| Formula | System | Method | Remark | Quadrupole coupling C_Q of ¹⁷O [MHz] |
|---|---|---|---|---|
| a-InGaZnO4 (low density, 5.53 g/cc) | O atom (bonded to 1 Ga and 3 Zn at 1.96 to 2.11 Å), defect-free, quenched sample 3 | r2SCAN with semicore states | such values missed their lab check; a learned potential made the glass | 1.77 |